Crystal, Symmetry, Theory, Volume [Å^3/atom]
ordered In0.4Al0.6P, C2, MACE-MPA-0 (machine-learned potential), 22.9
Y2ScAu2, P4/mbm, r2SCAN meta-GGA, 24.0
In2MnMoO6, R3, PET-OMat-S (machine-learned potential), 12.7
CaMgW2O8, I-4, M06-SX, 12.1
Hg4SrZn3O8, R-3m, HSE06 hybrid DFT, 15.1
BaSrCu2O3, P-1, r2SCAN meta-GGA, 19.8
InAl2NP2, I-4m2, DFT (PBEsol), 17.6
Pt2PTe3, P-3m1, r2SCAN+D3(BJ)-ATM, 23.1